Within r²SCAN+rVV10, C₁₄H₁₀CuO₄ (space group P2₁/c) is found to have an electron effective mass for density of states calculations of 20 m₀, an effective density of states for electrons at T = 300 K of 2.2e+21 per cm³, an energy difference from the first conduction band to the next with the same spin of 0.00 eV, an energy separation to the opposite-spin conduction band minimum of 0.57 eV, an effective hole mass of 6.5 m₀ and a m*_DOS,h of 4.0 m₀.